Simulation summary

At the PBE+D3 level, AsIn2Sb [P-4m2] shows an energy of formation of -0.2 eV per atom. According to SevenNet-0 (machine-learned potential), N3Sc2Y [C2/m] has an energy of formation of -1.8 eV per atom. According to DFT-PBEsol, GeSSnTe [P4/mmm] has an energy of formation of -0.2 eV per atom. According to DFT (r2SCAN), Hf2S3Te [Ima2] (remark: doubtful: it includes the strain energy of another functional's geometry) has an energy of formation of -1.6 eV per atom. According to SevenNet-0 (machine-learned potential), AgBiInNi2 [P3m1] has an energy of formation of 0.0 eV per atom. According to DFT (r2SCAN), Cs2I6TiW [P-3m1] (remark: doubtful: it includes the strain energy of another functional's geometry) has an energy of formation of -0.9 eV per atom. At the DFT-PBEsol level, TiMo2C3 [P-6m2] (remark: doubtful: it includes the strain energy of another functional's geometry) shows an energy of formation of -0.2 eV per atom. At the rev-vdW-DF2 level, NaLiSc2S4 [P4/mmm] shows an energy of formation of -1.8 eV per atom. At the MS2 level, Lu2Zn17 [R-3m] (remark: doubtful: it includes the strain energy of another functional's geometry) shows an energy of formation of -0.2 eV per atom. According to DFT-PBE, niobium phosphide (NbP) [Fm-3m] (remark: doubtful: it includes the strain energy of another functional's geometry) has an energy of formation of -0.6 eV per atom. At the DFT-PBEsol level, Hf3ZrN2 [Amm2] shows an energy of formation of -1.4 eV per atom. At the DFT (LDA) level, Re3S6Se2Sn [Pm] (remark: doubtful: it includes the strain energy of another functional's geometry) shows an energy of formation of -0.4 eV per atom. According to PBE+U, NiO4SnTl [P-3m1] has an energy of formation of -1.1 eV per atom. According to DFT-PBE, AlCo2In2 [Cmce] has an energy of formation of -0.1 eV per atom. At the PET-MAD-S 1.6 (machine-learned potential) level, CHf3N5Zr3 [Cm] shows an energy of formation of -1.8 eV per atom. According to PET-OMat-S+D3(BJ) (machine-learned potential), AlGaInN3 [C2/m] has an energy of formation of -0.4 eV per atom.